Computed values

1. amorphous InGaZnO$_4$ with a low mass density of 5.24 g cm⁻³, In atom (bonded to 6 O at 2.05 to 2.42 Å), quenched structure 5, no defects: r2SCAN with semicore states (remark: such values missed their lab check, which had only other elements; a learned potential made the glass) quadrupole coupling C_Q of ¹¹⁵In -294 MHz